First-principles data

Within r2SCAN meta-GGA, As1 S2 Sc4 (#63) is found to have an electronic DOS in a window of about ±0.4 eV centered on the Fermi energy of 0.553 states/eV per atom.
Within vdW-DF-C09, As substituting for Se in Ge2SSe (P3m1) (1 in 9) is found to have an electronic DOS in a window of about ±0.4 eV centered on the Fermi energy of 0.098 states/eV per atom.
Within rev-vdW-DF2, the point defect Be(Ge) in alpha-germanium telluride (#160) (1 of 16 replaced) (remark: doubtful: it includes the strain energy of another functional's geometry) is found to have a ΔE_sub of 0.34 eV.
The neutral point defect V(Ti) in Mg2 O7 Sr1 Ti2 (#44) (24-atom host supercell) was studied in r2SCAN meta-GGA, where its mean outward relaxation of the nearest neighbours around the defect equals 0.136 Å and its maximum atomic displacement in the host lattice equals 0.230 Å.